DFT results

Compound; Space group; Method; Result; experiment
Zn2SbI; Pna2_1; DFT (r2SCAN); "density 5.07 g/cm^3; energy above the lowest-energy combination of other phases 24 meV/atom; energy of cohesion 1.96 eV/atom"; -
WFeP2; P6_3/mmc; DFT (r2SCAN); "density 9.32 g/cm^3; energy above the lowest-energy combination of other phases 25 meV/atom; energy of cohesion 5.26 eV/atom; DOS at EF 0.33 per eV per atom"; -
Cd2SbI; P-4m2; r2SCAN+rVV10; "density 5.33 g/cm^3; energy above the lowest-energy combination of other phases 50 meV/atom; energy of cohesion 1.99 eV/atom"; -
Tc5Si3; Pbam; DFT (r2SCAN); "density 8.96 g/cm^3; energy of cohesion 5.93 eV/atom; DOS at EF 0.89 per eV per atom"; Tc5Si3 (phase not stated): density 8.968 g/cm³ (X-ray)
ordered Na0.5Li0.5O; P6_3/mmc; DFT (r2SCAN); "density 2.56 g/cm^3; energy above the lowest-energy combination of other phases -28 meV/atom; energy of cohesion 3.48 eV/atom"; -
RbTaB6O12; R-3; r2SCAN+rVV10; "density 3.65 g/cm^3; energy above the lowest-energy combination of other phases 46 meV/atom; energy of cohesion 6.74 eV/atom"; -
CsCu3S3; P-62m; r2SCAN+rVV10; "density 3.20 g/cm^3; energy above the lowest-energy combination of other phases 181 meV/atom; energy of cohesion 3.64 eV/atom; DOS at EF 0.48 per eV per atom"; -
CuAl2SiP3Se; Pmn2_1; DFT (r2SCAN); "density 3.33 g/cm^3; energy of cohesion 4.08 eV/atom"; -
HfVGe; I4/mmm; DFT (r2SCAN); density 10.17 g/cm^3; -
YAlSi; I4_1md; DFT (r2SCAN); "density 3.93 g/cm^3; energy of cohesion 4.80 eV/atom; DOS at EF 0.069 per eV per atom"; -
Na3SbO4; P2/c; DFT (r2SCAN); "density 4.36 g/cm^3; energy above the lowest-energy combination of other phases -95 meV/atom; energy of cohesion 3.97 eV/atom"; -
TlPaO4; I41/a; DFT (r2SCAN); "density 10.24 g/cm^3; energy of cohesion 5.85 eV/atom"; -